With PET-OMat-S (machine-learned potential), we obtain for hexagonal Al₃AuMg₃Si₂ (P-62m, No. 189) a K0 of 78 GPa.
With PBEsol, we obtain for trigonal Ru₂CaO₆ (P-31m, No. 162) a K0 of 105 GPa.